V2ZrC2 [R-3m] by r2SCAN -> volume per atom 12 Å3/atom
Ti3Ru2Ir [I4/mmm], +1.2% biaxial strain in the (001) plane by CHGNet 0.3.0 (machine-learned potential) -> volume per atom 15 Å3/atom
FeCs3O4 [I4/mmm] by LAK (remark: doubtful: it includes the strain energy of another functional's geometry) -> enthalpy of formation -1.5 eV atom⁻¹
CuY3Se6 [P-1], [001] axis strained by +3%, remaining dimensions unchanged by LDA -> N(E) within ~0.2 eV of EF 0.255 states/eV per atom, strain energy 5.835 meV atom⁻¹, uniaxial stress (+ tensile, − compressive) 2.506 GPa
Y4SeS2 [R-3m] by PBEsol -> elastic tensor component C33 126.9 GPa, elastic tensor component C44 40.31 GPa, Poisson's ratio νH in the Hill approximation 0.291, longitudinal wave speed cL in a polycrystal 5.035 km s⁻¹, transverse sound velocity vt of the polycrystalline aggregate 2.735 km s⁻¹, θD from the mean sound velocity 318.4 K
Al2La2ZnMg [Immm] by HSE06 -> volume per atom 25 Å3/atom
AlLaSe2 [Cm], 1.5 GPa by evGW0@r2SCAN (remark: doubtful) -> theoretical direct band gap 1.948 eV
Ti2AlAuO6 [P4/mmm], 3 GPa by r2SCAN -> volume change -1.500 %